InGaZnO₄ (amorphous, low density, 5.24 g/cm³), O atom (bonded to 2 In and 1 Ga; to 1 In, 1 Ga and 1 Zn without the defect; 3.19 Å from the defect) at an O vacancy (charge +2; the missing O was bonded to 2 In and 2 Zn; nearest metals In at 2.0 Å, Zn at 2.2 Å, Zn at 2.3 Å, Ga at 3.4 Å and Ga at 3.8 Å) | HSE06 on r2SCAN geometries (remark: such values missed their lab check; a learned potential made the glass; includes a lasting rearrangement of the glass) | NQCC C_Q for ¹⁷O: 4.61 MHz